Relaxed structures from a DFT study of the gas-phase ligand exchange SiH2ClCH3 + Al(CH3)3 → SiH2(CH3)2 + Al(CH3)2Cl

They can include metastable forms and fragments. Learned potentials proposed many of the starting structures.

The products' complex (1 Al, 4 C, 1 Cl, 14 H and 1 Si atoms, singlet), relaxed in ωB97X-D3(BJ):
21
pbc="F F F"
C 0.306 0.347 -2.719
H 1.209 -0.229 -2.973
H -0.303 0.447 -3.631
H 0.611 1.35 -2.388
Si -0.677 -0.503 -1.393
H 0.245 -0.748 -0.215
H -1.017 -1.898 -1.782
Cl 0.779 2.225 0.406
Al 0.812 0.28 1.307
C 2.559 -0.574 1.38
H 3.172 -0.133 2.185
H 2.485 -1.656 1.582
H 3.119 -0.44 0.44
C -2.189 0.416 -0.83
H -2.717 -0.135 -0.037
H -2.88 0.538 -1.68
H -1.923 1.413 -0.451
C -0.673 -0.115 2.503
H -0.42 0.187 3.535
H -1.594 0.423 2.227
H -0.902 -1.194 2.534

The reactants' complex (1 Al, 4 C, 1 Cl, 14 H and 1 Si atoms, singlet), relaxed in ωB97X-D3(BJ):
21
pbc="F F F"
C 0.19 -2.541 1.887
H 0.825 -2.558 0.989
H 0.831 -2.428 2.774
H -0.338 -3.506 1.96
Si -1.039 -1.163 1.789
H -1.865 -1.051 3.012
H -1.893 -1.208 0.586
Cl 0.003 0.655 1.694
Al 0.218 1.023 -0.876
C -1.643 1.546 -1.216
H -2.369 0.742 -1.008
H -1.941 2.428 -0.623
H -1.775 1.821 -2.279
C 0.792 -0.798 -1.362
H 1.705 -1.112 -0.827
H 1.043 -0.817 -2.438
H 0.021 -1.574 -1.216
C 1.593 2.415 -0.725
H 2.518 2.046 -0.249
H 1.879 2.79 -1.725
H 1.245 3.289 -0.148
